Calculated properties

We ran RPBE//rev-vdW-DF2 on CH adsorbed on Al/Sc-terminated Al3Sc(111) (remark: the same calculation in rev-vdW-DF2 missed its lab check) and found that its formation energy (against CH4(g) and H2(g)) is 1.73 eV.
When B2 Mo3 (P4/mbm, no. 127) (r2SCAN structure) is calculated with PBEsol + Boltzmann transport with a constant mean free path (remark: the same calculation in r2SCAN missed its lab check), the apparent carrier density from the size of the mean Hall coefficient at 295 K is 5.09 ×10²² cm⁻³ and the Hall mobility at 295 K per nm of mean free path is 1.38 cm²/(V s).